Simulation summary

At the RPBE level, the V vacancy on Si-terminated C40 VSi₂(101̄2) (most stable bulk-truncated termination) (remark: the same calculation in r2SCAN missed its lab check on pure metals' adatoms; its lowest form is Si vacancy plus Si on V's site; a lower path may exist; uses lower magnetic states in which it wasn't relaxed; this ideal face wouldn't be stable in equilibrium) shows an energy of the saddle point for diffusion perpendicular to [010] with respect to the unreconstructed defect of 2.87 eV.
According to r2SCAN+rVV10, a single Au atom adsorbed on the bare (1̄11) surface of monoclinic ZrO₂ (remark: this method missed its lab check on metal adatoms) has a ΔE_ads from the free atom (negative = exothermic) of -1.428 eV.
At the HISS level, oxygen interstitial defect in amorphous In-Ga-Zn oxide of metal composition In:Ga:Zn = 2:3:1 (where the defect of charge 0 is a peroxide species, first O coordinated to Ga at 2.09 Å and In at 2.26 and 2.42 Å, second to In at 2.18 and 2.28 Å) (remark: a learned potential made the glass; not checked against measurements, and a related check on crystals missed; a single hole may be bound too weakly; one site in one model; includes a lasting rearrangement of the glass; a lower form of another sort isn't counted) shows a (0/−) CTL below the CBM of 1.36 eV, a (−/2−) CTL below the CBM of 2.21 eV, a (0/−) CTL above the VBM of 2.42 eV and a (−/2−) CTL above the VBM of 1.57 eV.
According to harmonic transition-state theory on rev-vdW-DF2, the elementary step CCHCHCO* + * → CCHCHC* + O* on Pt(111) (remark: this method missed its lab check on barriers) has a 200 °C forward rate constant, log10(k/s⁻¹) of -12.9, a 300 °C forward rate constant, log10(k/s⁻¹) of -8.5, a 400 °C forward rate constant, log10(k/s⁻¹) of -5.4 and a log10(k_rev/s⁻¹) at 300 °C, per site at unit coverages of -0.8.
According to BEEF-vdW on rev-vdW-DF2 geometries, an ordered monolayer of the thiol C2H6S (R-SH → RS* + ½ H2, R = ethyl) on bare Al(111) substrate (remark: not checked against measurements; a thicker slab binds a little more weakly; a small difference, which magnifies errors) has a reaction energy per additional molecule as coverage goes from 3.63 to 4.15 nm⁻² (negative if favourable) of -0.8 eV and a reaction energy per additional molecule as coverage goes from 4.15 to 4.84 nm⁻² (negative if favourable) of -1.0 eV.
At the rev-vdW-DF2 level, the band of the twist of CH2 bonded to two C (mixed with the rock of CH3 bonded to C; one mode per cell) at the reacting site after the step O-H* + Ru(EtCp)2 → O-Ru(EtCp)* + EtCpH on α-Al₂O₃(0001) (hydroxylated, bridging OH: 15.3 nm⁻²) (cell area 1.4 nm²) (remark: not checked against measurements; the product may have lower forms) shows an infrared band strength per cell for out-of-plane polarisation of 0.3 km/mol.
According to PBEsol on rescaled r2SCAN geometries (VASP), interstitial He at the I2 stacking fault on (0001) in CdSe (P6₃mc, hexagonal) (q = 0, with respect to the lowest-energy site in the bulk) (remark: not checked against measurements) has an E_site (1.3 Å from the fault midplane toward the cation face, neighbors: 4 Cd) of 0.115 eV.
According to LAK on r2SCAN geometries, an O atom (neighbours Ga at 1.93 Å (which has 5 O), In at 2.13 Å (5 O), In at 2.14 Å (5 O); 2.8 Å from the defect) at an O vacancy (charge 0; the missing O was bonded to 2 In and 1 Ga; nearest metals Ga at 1.7 Å, In at 1.9 Å, In at 2.4 Å, In at 3.0 Å and Ga at 3.1 Å) in amorphous In-Ga mixed oxide with a molar In-to-Ga ratio of 2:1 (remark: such values missed their lab check; a learned potential made the glass) has an oxygen-17 quadrupolar coupling C_Q of 3.91 MHz and an electric-field-gradient (EFG) asymmetry η of 0.25.
At the TASK level, interstitial oxygen near the 4H-SiC(11̄00)/SiO₂ interface (site in a-SiO₂ at 0.1 Å from interface no. 2, coordinated by 3 Si in the +2 state and by 2 Si in the -2 state) (remark: one site in one model; includes a wider rearrangement of the stack; its rebonding leaves an atom further out short of a bond; the defect moves or rebonds away from this site; the same calculation in HSE06 missed its lab check) shows an effective correlation energy U for defect charge q = 0 of 1.54 eV.
At the ωB97M-V//ωB97X-D3(BJ) level, the gas-phase dissociation Zr(tBu)(OMe)3 → Zr(tBu)(OMe)2 + OCH3 (remark: not checked against measurements) shows a bond strength (BDE, 0 K) of 5.05 eV.
At the r2SCAN molecular dynamics level, one impact of a neutral 50 eV Kr atom on monoclinic HfO₂(1̄11) after fluorination to a coverage of 18.3 F/nm² (normally incident, aimed 1.14 Å from F at height 1.0 Å and 1.30 Å from Hf at depth 0.5 Å, substrate temperature 0 K, depths relative to the highest substrate atom, negative above it) (remark: one trajectory, not a mean) shows a projectile depth at 1.2 fs of -4.10 Å, a projectile depth at 7.3 fs of -3.45 Å, a projectile depth at 13.4 fs of -2.80 Å, a projectile depth at 19.6 fs of -2.15 Å, a projectile depth at 26.4 fs of -1.52 Å and a projectile depth at 34.1 fs of -0.89 Å.
At the rev-vdW-DF2 level, the reaction Rh(hfac)(CO)2* → Rh(CF3C(O)CC(CF3)O)(CO)2* + H* on Rh(111) precovered with 7.6 H per nm² (1.57 nm² cell, hfac: hexafluoroacetylacetonate) (remark: this method missed its lab check on clean surfaces' barriers) shows an energy barrier for the surface reaction from the adsorbed initial state of 1.35 eV, an apparent activation energy relative to the gas-phase reactant of -1.72 eV and a transition-state destabilization relative to the clean surface, both energies referenced to the gas (positive = less stable) of 0.30 eV.
At the r²SCAN level, the recoil ejection of O from the surface of clean Ru(0001) surface after addition of 5.3 O/nm² (momentum imparted along the outward normal to the topmost atom, O, held to the surface by 3 O-Ru bonds, 0.76 nm² surface cell at 0 K) (remark: this method missed its lab check on differences between elements' cohesive energies) shows an unrelaxed removal energy of neutral O (all atoms fixed) of 5.37 eV.
According to optB88-vdW//rev-vdW-DF2, cleavage of RuF₅* into RuF₄* + F* on a RuAl(100) slab terminated by Al and pre-covered by 4.7 C₂H₅ per nm² (surface cell area 1.07 nm²) (remark: the same calculation in rev-vdW-DF2 missed its lab check on clean surfaces' barriers; the layer rearranges into a higher form than its reference, and a lower one may exist) has an apparent activation energy relative to the gas-phase reactant of -7.30 eV and a transition-state destabilization relative to the clean surface, both energies referenced to the gas (positive = less stable) of 1.27 eV.
At the r²SCAN level, the beryllium–fluorine complex (Be_Ga–Fᵢ) in wurtzite GaN (P6₃mc, hexagonal) (charge -1, Cs symmetry, atom: the defect's Be, with 1 F and 3 N as neighbours) shows an on-site force constant along the stiffest axis (all other atoms fixed) of 16.9 eV/Å², a middle eigenvalue of the on-site force-constant matrix with all other atoms held fixed of 9.74 eV/Å² and an on-site force constant along the softest direction (all other atoms fixed) of 9.00 eV/Å².
According to r2SCAN+rVV10, the etch step (*Si)3Si(OH) + HBr(g) → (*Si)2SiBr(OH) + *SiH (HBr breaking the Si-Si back bond) on OH-terminated Si(111) (one OH per top-layer Si) (1.15 nm² surface cell) (remark: not checked against measurements) has an energy change on forming the product from the separated reactants of -0.42 eV.
According to PBEsol + SOC + Landauer transport, B at the Σ19 (116)[1-10] symmetric tilt grain boundary in bcc W (interstitial, 3.23 solute atoms per nm²) (remark: the same calculation in r2SCAN missed its lab check on pure metals' clean boundaries; the functionals differ widely on the added resistance; may not be converged) has a Δγ_GB (specific resistance change from the clean GB) of -0.010 fΩ m², a resistance-area product of 1.41 fΩ m², a mean electron reflectance of 53.4 % and an area-normalized Landauer conductance of 0.3785 ×10¹⁵ S/m².
According to HSE06 on r2SCAN geometries, a Zn atom (bonded to 4 O; 3.97 Å from the defect) at interstitial H (charge -1; as a hydroxyl; nearest metals Zn at 2.4 Å, Zn at 2.5 Å, Ga at 2.6 Å, Zn at 2.7 Å and Ga at 3.2 Å) in amorphous Ga-Zn oxide (Ga:Zn = 1:2) (remark: such values missed their lab check; a learned potential made the glass; the structure isn't a minimum in HSE06; metals trap two of the electrons, and in HSE06 such forms are almost never as stable as charge +1; includes a lasting rearrangement of the glass) has a ⁶⁷Zn quadrupole coupling constant (C_Q) of 17.7 MHz.
According to a collision-limit estimate on ωB97M(2)//PBE0-D3(BJ), the gas-phase reaction La(OMe)3 → La(OMe)2 + OMe (remark: not checked against measurements) has an upper bound on log10(k∞/s⁻¹) at 200 °C of -30.5, an upper bound on log10(k∞/s⁻¹) at 300 °C of -21.9 and an upper bound on log10(k∞/s⁻¹) at 400 °C of -15.9.
According to harmonic transition-state theory on RPBE//rev-vdW-DF2, the reaction AlH3(N(CH3)3)* → AlH2(N(CH3)3)* + H* on Al/Ir-terminated IrAl(110) precovered with 9.8 F per nm² (surface cell area 1.02 nm²) (remark: the layer has a lower arrangement that the search missed; the surface itself rearranges; counts from the reactant's rearranged layer; the top may be too high, as its layer is in a higher form than the reactant's; the search may have missed a lower arrangement of the layer; may include a further rebuilding of the surface; may be too fast, as any rise to the separated fragments isn't counted) has a base-10 logarithm of the reaction probability per incident gas molecule at 300 °C, if not blocked by the layer of 0.0.
At the r2SCAN on r2SCAN+rVV10 geometries level, an Al atom (bonded to 3 N of the surface) of reacted AlEt3 (split into Al (on N) and 3 × C2H5 (on Si)) on bare β-Si3N4(0001) (coverage 0.67 per nm²) (remark: the surface is metastable, as it has a lower form; other products may be lower) shows a net Bader charge of the aluminum atom in the ground state of 2.36 e, a net Bader charge of the core-ionized aluminum atom, core-hole charge included of 2.49 e and a ΔN_Bader of the adsorbate (core-hole state minus ground state, overestimates charge transfer) of 0.71.
At the PW6B95-D3(BJ)//ωB97X-D3(BJ) level, the reactant complex of the gas-phase insertion Ti(CH3)2Cp2 + SiH2 → Ti(SiH2CH3)(CH3)Cp2 (multiplicity: singlet) (remark: not checked against measurements) shows a ΔH_298 with respect to the isolated reactants of -64.5 kJ/mol.
According to r²SCAN, an O atom (bonded to 3 Ga; 3.83 Å from the defect) at interstitial H (charge +1; as a hydroxyl; nearest metals Ga at 2.3 Å, Ga at 2.4 Å, In at 2.5 Å, Ga at 3.0 Å and In at 3.0 Å) in amorphous In-Ga oxide (In:Ga = 1:2) (remark: not checked against measurements; a learned potential made the glass; without the cell's charged background, about 0.2 eV higher per unit of positive charge; with the core hole its sign may differ) has an O 1s binding energy shift without final-state effects, relative to the O average in the defect-free film of 0.37 eV and a defect-induced initial-state shift in the O 1s binding energy of the same atom of 0.02 eV.
At the HSE level, the boron–zirconium complex (B_Al–Zr_Al) in 2H-AlN (charge -1, spin 1, about Cs symmetry, nucleus: Al with 4 N at 1.90 to 1.91 Å, 2.97 Å from the atom with the most spin, mean of 2 alike) (remark: sensitive to the k-mesh; the isotropic part lacks core polarization) shows a ²⁷Al isotropic hyperfine coupling constant of 9.78 MHz and a ²⁷Al dipolar hyperfine coupling b (A_∥ = a_iso + 2b) of 3.66 MHz.
According to GGA-PBEsol, diffusion of C along the Σ9 (221)[11̄0] symmetric tilt grain boundary of fcc Ir (remark: the same calculation in r2SCAN missed its lab check) has a Q = E_f + E_m along [11̄0] (E_f = 0 if no defect must form) of 0.61 eV, a Q = E_f + E_m along [114̄] (E_f = 0 if no defect must form) of 2.45 eV, an activation energy difference relative to bulk diffusion, along the easiest direction of -1.13 eV and an activation energy in the easiest direction minus the bulk value, plus the segregation energy of -2.84 eV.
According to r2SCAN+rVV10, a short-circuited RuO₂(100)/Hf₀.₅Zr₀.₅O₂(001)/RuO₂(100) capacitor with a polar Pca2_1 film and O-terminated electrodes (6 cation planes thick, ordered alloy, rutile RuO2 strained to fit the film, abrupt single-domain model, polarization counted from cubic fluorite, polarity named as it started, planes counted from the interface that the polarization points away from) (remark: not checked against measurements; the film distorted out of its phase) has an out-of-plane polar off-centering of cations relative to anions in cation plane 2 of -0.03 Å, an out-of-plane polar off-centering of cations relative to anions in cation plane 3 of 0.13 Å, an out-of-plane polar off-centering of cations relative to anions in cation plane 4 of 0.02 Å and an out-of-plane polar off-centering of cations relative to anions in cation plane 5 of 0.12 Å.
According to HSE06 on r2SCAN geometries, an O atom (bonded to 2 Ga and 1 Zn; 2.54 Å from the defect) at an O vacancy holding one H (charge -1; as H on metal; the missing O was bonded to 1 Ga and 3 Zn; nearest metals Ga at 1.6 Å, Zn at 1.8 Å, Zn at 2.1 Å, Zn at 2.7 Å and Ga at 3.2 Å) in amorphous Ga-Zn mixed oxide with a molar Ga-to-Zn ratio of 1:5 (remark: such values missed their lab check; a learned potential made the glass; metals trap two of the electrons, and in HSE06 such forms are almost never as stable as charge +1) has an oxygen-17 quadrupolar coupling C_Q of 4.81 MHz.
At the HSE level, substitutional copper on the lanthanum site (Cu_La) in hexagonal La₂O₃ (P3̄m1, trigonal) (charge +2, spin 1, about C1 symmetry, nucleus: La with 7 O at 2.34 to 2.81 Å, 2.72 Å from the atom with the most spin, mean of 2 alike) (remark: a lower, rearranged state exists) shows a site spin magnetisation (Voronoi-cell integration) of -0.005 electrons, a N_p↑ − N_p↓ in the atom's PAW sphere of -0.001 electrons, a N_d↑ − N_d↓ in the atom's PAW sphere of -0.002 electrons and a f-electron spin density integrated over the atomic PAW sphere of -0.001 electrons.
According to HSE06 on r2SCAN+rVV10 geometries, 2H-MoSe2 (P63/mmc) with Sb on 2.08% of the Se sites (6.7×10²⁰ cm⁻³) (bulk layered crystal, periodic array of neutral dopants, at the undoped r2SCAN+rVV10 lattice, no spin-orbit coupling) (remark: this method missed its lab check) has an optical effective mass of the undoped host at the same hole concentration in the rigid-band approximation of 0.911 m₀ and an unscreened plasma frequency ħω_p (rigid-band model of the undoped host, same hole density) of 1.01 eV.
According to rev-vdW-DF2, the reaction Hf(CH3O)(MeCp)2(NH3)* → Hf(CH3O)(MeCp)2* + NH3* on Hf/N-terminated HfN(100) (remark: this method missed its lab check) has an energy barrier for the surface reaction from the adsorbed initial state of 1.12 eV.
According to r2SCAN+rVV10, the reaction OH* + CF3COOH → O2CCF3* + H2O (surface group's replacement) on hydroxylated Y₂O₃ (bixbyite) (111), 3.1 bridging OH/nm^2 (1.94 nm² surface cell) (remark: not checked against measurements) has a reaction energy from separated reactants to separated products of -1.27 eV.
According to PBEsol on r2SCAN geometries, Nb on Ru's site in amorphous Ru50Ti50 (mean over sites) (remark: not checked against measurements; a learned potential made the glass; only 2 sites gave a value; sites were chosen for an easy hop of the host's atom) has a barrier to jump into a neighbouring Ru vacancy of 0.50 eV.